Simulation summary

formula & case & method & remark & segregation energy from the film's middle (negative if favorable) [eV per Sm] \\
\hline
free-standing (-111) slab of monoclinic (P21/c) HfO$_{2}$ with 6 cation layers & bare, doped with 2 Sm for Hf and 1 O vacancy per 44 Å² cell, dopants in the outermost cation layer & LDA on r2SCAN+rVV10 geometries & the same calculation in r2SCAN+rVV10 missed its lab check & -1.324 \\